Simulation summary

* a-In–Ga–Zn–O with cation ratio In:Ga:Zn = 2:3:1, Zn atom (neighbours O at 1.93, 2.02, 2.04, 2.05 and 2.28 Å; nearest metal Ga at 2.67 Å; 5.21 Å from the defect) at an O vacancy holding one H (charge 0; as H on metal; the missing O was bonded to 1 In, 1 Ga and 1 Zn; nearest metals In at 1.9 Å, Zn at 2.1 Å, Ga at 2.3 Å, In at 3.3 Å and In at 3.4 Å): HSE06 on r2SCAN geometries (remark: not checked against measurements; a learned potential made the glass; it may ionize in a larger cell; the isotropic part lacks core polarization; this form is never the stable one in HSE06) Fermi contact term a_iso for ⁶⁷Zn 12.6 MHz, smallest-magnitude principal value of the ⁶⁷Zn hyperfine tensor 11.9 MHz, intermediate-magnitude principal value of the ⁶⁷Zn hyperfine tensor 12.1 MHz, ⁶⁷Zn hyperfine principal value (largest in magnitude) 13.7 MHz
* free-standing (110) slab of polar orthorhombic (Pca21) ZrO2 with 8 cation layers, polar axis c, with 3 HF taken up on each face per 37 Å² cell: r2SCAN+rVV10 (remark: not checked against measurements) ratio of mid-film to bulk polar displacement along the bulk polar direction 92 %, magnitude of the in-plane cation–anion polar displacement at the film center 0.267 angstrom, out-of-plane polar displacement of cations relative to anions at the film centre (magnitude) 0.000 angstrom
* RhCl(CO)2⁺ + CO + 2e⁻ channel in electron ionization of gas-phase RhCl(CO)3: r2SCAN-D4//ωB97X-D3(BJ) (remark: not checked against measurements) minimum energy thermochemically required for the reaction at 0 K 10.85 eV
* ZnO in the wurtzite structure, stress-free, lowest unconstrained path found for polarization reversal in 48 formula units: DFT (LDA) (remark: not checked against measurements) energy barrier to polarisation reversal, ΔE_b 67.2 meV per formula unit
* amorphous SiO2 with 2.1 OSiMe3 and 2.1 OH per nm², O atom (in CH2O2; bonded to C, and to Si of the surface) of reacted HCOOH (turned into C2H5O2 (with CH3 from the slab, on Si)), coverage 0.69 per nm²: r2SCAN ΔSCF on r2SCAN+rVV10 geometries (remark: its lab check passed, but had no case like this; one small patch, and a learned potential made the glass; the surface is metastable, as it has a lower form; other products may be lower) O 1s core ionization energy (relative to the vacuum level of the surface with no adsorbate, calibrated using one experimental peak) 536.65 eV, O 1s relative binding energy (substrate line set to zero) -0.94 eV, initial-state part of BE(O 1s) − BE(substrate O 1s) -0.99 eV, final-state contribution to the O 1s core-level shift relative to the substrate peak 0.05 eV
* the aqueous cleavage of the Si-O bond of Si(CH2SiH3)(OH)2-OSiH3 (a cluster model of a low-k film or a silane's monolayer) by HF with H3O⁺, 3 further explicit waters, etchant at 1 mol/L, its parts already together, associative path: LC-ωPBE-D3(BJ)/SMD//B3LYP-D4 (remark: this method missed its lab check) relative Gibbs energy of the pre-reactive complex (25 °C, separated reactants as zero) 18.5 kJ/mol, Gibbs activation energy ΔG‡ of TS1 measured from the separate reactants (3 H transfers with formation of the Si-F bond, 25 °C) 77.0 kJ/mol, Gibbs free energy of the first intermediate (adduct) relative to the separated reactants at 25 °C 34.1 kJ/mol, ΔG(separated reactants → adduct Int2) at 25 °C 29.2 kJ/mol, free energy of the third activated complex (H transfer) relative to the sum of the individual reactant free energies at 25 °C 49.3 kJ/mol, relative free energy ΔG of the adduct INT3 at 25 °C with the separated reactants as reference 44.9 kJ/mol
* pristine Cu(111), reaction RuO4 → RuO3* + O* at a full inhibitor layer of methanethiol (bound by MeSH → CH3S* + ½ H2; 6.1 per nm²), 1.48 nm² cell, gas at 10 Pa: transition-state theory on rev-vdW-DF2//r2SCAN+rVV10 (remark: not checked against measurements; the adsorbed precursor is ionized, so this holds only at about one per cell; with estimated vibrations) log k (base 10, k in s⁻¹) for the surface reaction from the adsorbed state at 250 °C 9.1
* Si(CF3)4 → Si(CF3)3 + CF3 (gas phase): B2GP-PLYP-D3(BJ)//ωB97X-D3(BJ) (remark: not checked against measurements) bond strength (BDE, 0 K) 3.46 eV